Computed values

DD-r²SCAN predicts that the Pt_Si-Na_i associate in diamond cubic Si (space group Fd-3m, No. 227) (lowest-energy configuration for each charge state) (remark: the spin is unsure) has an algebraically smallest eigenvalue of P_ij, the elastic dipole tensor, in the 0 charge state (positive if the crystal expands) of 1.2 eV, a second-largest principal component of the elastic dipole tensor for charge state 0 (positive if the defect expands the lattice) of 8.1 eV and a maximum eigenvalue of the elastic dipole tensor P_ij for q = 0 (positive = expansive) of 14.5 eV.
DFT-r2SCAN predicts that vacancy-mediated migration of Cu in IrAl (space group Pm-3m, No. 221) (substituting for Al, as a complex with a vacant Al site) (remark: not checked against measurements; the ideal crystal is unstable in this method; may not be converged with the cell's size) has a binding energy of the solute–vacancy pair (positive values mean binding) of -0.27 eV.
r²SCAN + one-dimensional multiphonon theory with HSE06 coupling gives a Pt_Zr center in monoclinic ZrO2 (space group P21/c, No. 14) (spin-polarized, total moment 1 μB at charge state -3 and 0 μB at charge state -4, not the lowest-energy structure but a metastable one at charge state -3) (remark: it has rearranged away from the named sites; one charge is never the lowest (negative U); the repulsion is overstated; such values missed their lab check badly, and real capture can be far faster) a σ_n(T = 300 K) for direct multiphonon capture of an electron at a defect of charge -3 of 1.9e-20 cm².
LAK on r²SCAN geometries gives Ge (Fd-3m) with Zn on 1.56% of the Ge sites (6.8×10²⁰ cm⁻³) (periodic array of neutral dopants, at the undoped r2SCAN lattice, no spin-orbit coupling, conduction band edge taken at L) (remark: not checked against measurements) an energy shift upon doping of the lowest component of the split valence band maximum of -0.758 eV, a SW of the lowest VBM sublevel of 10 %, a valence band edge shift due to doping (second split component from the bottom) of 0.220 eV and a spectral weight of the second-lowest VBM-derived level of 89 %.
DFT-PBEsol gives a lone Cu ad-atom on Nb(100) (remark: the same calculation in r2SCAN+rVV10 missed its lab check on barriers) a minimum activation energy for surface diffusion by hopping of 0.749 eV and a barrier for replacement of a surface-layer atom by the adatom (exchange process) of 0.974 eV.
r²SCAN on HSE06 geometries predicts that the Si_Hf-Sn_Hf associate in m-HfO2 (charge +1, spin 1/2, about C1 symmetry, nucleus: Hf with 7 O at 2.04 to 2.21 Å, 2.18 Å from the atom with the most spin) (remark: the isotropic part lacks core polarization) has a ¹⁷⁷Hf Fermi contact hyperfine interaction of -17.6 MHz and an axial part (A∥ − A_iso)/2 of the ¹⁷⁷Hf hyperfine tensor of -0.94 MHz.
r²SCAN+rVV10 predicts that a surface Si atom (bonded to 4 Ni and Si, and to Br of the adsorbate; 0.1 Å above the adsorbate-free surface's top heavy atom; one of 2 alike) beside reacted TiBr4 (split into Br3Ti (on Ni and Si) and Br (on Si)) on clean NiSi(010) (Pnma setting, b the shortest axis) (coverage = 0.89/nm2) (remark: the thin slab distorts; the surface is metastable, as it has a lower form; other products may be lower) has a distance from Si to its nearest bonded Ni neighbour of 2.26 angstrom, a longest Si-Ni bond distance of 2.43 angstrom, a d(Si–Si) of 2.48 angstrom and a Si(surface)-Br(adsorbate) bond distance of 2.27 angstrom.
r²SCAN ΔSCF on r²SCAN+rVV10 geometries predicts that a C atom (in C7H5CoO2; bonded to H, 2 C and Co; one of 5 alike) of reacted CoCp(CO)2 (inserted into a surface Si-O bond) on dried amorphous SiO2 substrate with exposed, strained silicon sites and 1.4 × 10¹⁴ free OH groups per cm² (coverage = 0.69/nm2) (remark: not checked against measurements; one small patch, and a learned potential made the glass; the surface is metastable, as it has a lower form; other products may be lower) has a core-level C 1s binding-energy shift (relative to C bonded to H, 2 C and Co in gaseous CoCp(CO)2) of 0.15 eV.
TASK predicts that an O vacancy with added H near the interface of SiO2 on relaxed Si0.25Ge0.75(001) (0.0 Å into the amorphous SiO2 from interface 1) (remark: one site in one model; shallow levels aren't counted) has a q(E_F = E_VBM), Si0.25Ge0.75 of 1 e and a stable charge state at the CBM of Si0.25Ge0.75 of -1 e.
r²SCAN ΔSCF on r²SCAN+rVV10 geometries gives a surface O atom (bonded to Ir, and to Ti of the adsorbate; 0.8 Å above the adsorbate-free surface's top heavy atom) beside reacted TiBr4 (split into Br3Ti (on Ir and O) and Br (on Ir)) on (2×2) phase of fcc-site O on Ir(111) at 1/4 ML coverage (coverage = 0.98/nm2) (remark: its lab check passed, but had no case like this; other products may be lower) an O 1s core-level binding energy relative to E_F (calibrated against one experimental peak) of 529.21 eV.
ωB97M-V//ωB97X-D3(BJ) gives the gas-phase protolysis Rh(C2H4)2(acac) + N2H4 → Rh(NH2NH)(C2H4)2 + Hacac (Hacac: acetylacetone (enol), acac: acetylacetonate) (remark: this method missed its lab check on transition metals' reaction enthalpies) an enthalpy change from reactants to products at 298 K of 96.0 kJ/mol, a Gibbs free energy of reaction at 100 °C and 1 bar of 84.8 kJ/mol, a Gibbs free energy of reaction at 200 °C and 1 bar of 81.3 kJ/mol, a Gibbs free energy of reaction at 300 °C and 1 bar of 77.9 kJ/mol and a Gibbs free energy of reaction at 400 °C and 1 bar of 74.3 kJ/mol.
CCSD(T)//ωB97X-D3(BJ) predicts that gaseous CoCp(OH2) (name: aqua(cyclopentadienyl)cobalt) (remark: not checked against measurements; spin-contaminated) has an EA (adiabatic, to the rearranged anion) of 1.43 eV and an anion VDE (rearranged anion structure) of 1.57 eV.
DD-r²SCAN predicts that the B_C-H_i associate in cubic diamond (C) (total spin moment of 0 μB in the 0 charge state and 1 μB in the -1 charge state) (remark: the pair isn't bound at some charges; one vibration describes it poorly; such values missed their lab check) has a dimensionless Huang–Rhys coupling constant S for the defect relaxing in charge state 0 from its charge -1 geometry of 9.1, a ħΩ (charge 0, 0/-1 configuration coordinate) of 171 meV and a ħΩ (charge -1, 0/-1 configuration coordinate) of 142 meV.
HSE06 on r²SCAN geometries gives an H atom (neighbours In at 1.85 Å (which has 5 O), In at 1.97 Å (5 O); nearest O at 2.46 and 2.50 Å) at an O vacancy with one H 3.7 Å away (charge -1; as H on metal; the missing O was bonded to 4 In; the metals nearest to the vacant site are Ga at 1.7 Å, In at 1.7 Å, In at 1.8 Å, In at 3.2 Å and Zn at 3.6 Å) in amorphous In-Ga-Zn-O (In:Ga:Zn = 4:1:1) (remark: such values missed their lab check, which had only other elements; a learned potential made the glass; it may ionize in a larger cell; metals trap two of the electrons, and in HSE06 such forms are almost never as stable as charge +1) a ²H quadrupole coupling C_Q (eQV_zz/h) of 0.063 MHz and an electric field gradient asymmetry parameter of 0.06.
r²SCAN-D4//ωB97X-D3(BJ) gives the gas-phase ion-pair formation e⁻ + PtMe3(NH2) → PtMe3⁺ + NH2⁻ + e⁻ (remark: not checked against measurements) a thermochemical threshold at 0 K of 8.43 eV.
LDA on rescaled PBEsol geometries gives the close-packed B-type step (triangular microfacet) on the Ti-terminated (111) surface of TiN (space group Fm-3m, No. 225) (unreconstructed single-layer step, vicinal (553) surface, terrace width 11.2 Å, second most stable edge termination in PBEsol at mid-range chemical potentials, lowest-coordinated atom Ti (CN 2), deficit of 0.33 N atoms per period relative to bulk and terraces) (remark: the same calculation in r2SCAN+rVV10 missed its lab check; the unreconstructed terrace may be unstable against steps) a ledge energy per edge period with μ at the mean of its pure-element bounds of 942 meV, an E_step per unit length (μ midway between the pure-element limits) of 318.5 meV/Å, a ledge energy per edge period in equilibrium with a pure titanium reservoir of 216 meV and a ledge energy per edge period in equilibrium with a pure nitrogen reservoir of 1668 meV.